Q: What does r2SCAN give for Sc2S3 in R-3c (+0.8% biaxial strain in the (11-20) plane) (remark: without LO-TO splitting)?
A: The highest zone-center phonon frequency is 345 cm⁻¹.

Task: estimate the HSE06+BSE result for monoclinic La2LuAlO6 in P2_1/c (remark: doubtful).
Answer: binding energy of the lowest direct exciton 0.607 eV, energy of the lowest bright exciton 5.515 eV and refractive index at 589 nm with excitons 2.128

Task: estimate the PBEsol+SOC result for tetragonal manganese copper nitride in P-4m2.
Answer: net magnetic moment 0.00 μB per atom

Task: estimate the Stillinger-Weber (force field) result for tetragonal ordered HgSe0.2Te0.8 in I-4m2.
Answer: volume 32.5 Å³ per atom